Calculated properties

## trigonal vanadium iridium beryllium germanide V₆Ir₆Be₂Ge₅ in P3m1
DFT (r2SCAN) results
magnetic moment per atom: 0.00 μB per atom

## trigonal sodium hafnium selenide NaHfSe₂ in P3̄m1
DFT (r2SCAN) results
magnetic moment per atom: 0.00 μB per atom

## IrMoO4 in P-421m
DFT (PBE) results
magnetic moment per atom: 0.00 μB per atom

## triclinic cesium copper cobalt oxide CsCuCo₂O₆ in P1̄
DFT (r2SCAN) results
magnetic moment per atom: 0.00 μB per atom

## KPbIF4 in I4mm
DFT (r2SCAN) results
magnetic moment per atom: 0.00 μB per atom

## Sc4MgZrSi4 in P4/m
DFT (r2SCAN) results
magnetic moment per atom: 0.11 μB per atom

## rhombohedral lithium manganese chromium oxide LiMn₂CrO₆ in R3
DFT (PBE) results
magnetic moment per atom: 0.00 μB per atom

## LuCuW2O8 in P-1
DFT (r2SCAN) results
magnetic moment per atom: 0.00 μB per atom

## SrTiO3 in Imma
DFT (PBE) results
magnetic moment per atom: 0.00 μB per atom

## trigonal titanium manganese cobalt antimonide Ti₂MnCo₂Sb₃ in P3m1
DFT (r2SCAN) results
remark: the magnetic order is undecided
magnetic moment per atom: 0.50 μB per atom

## rhombohedral Ce-Lu-Sc-Al compound CeLu₂Sc₂Al₅ in R3̄m
DFT (r2SCAN) results
magnetic moment per atom: 0.00 μB per atom

## hexagonal copper telluride Cu₂Te in P6/mmm
DFT (r2SCAN) results
magnetic moment per atom: 0.00 μB per atom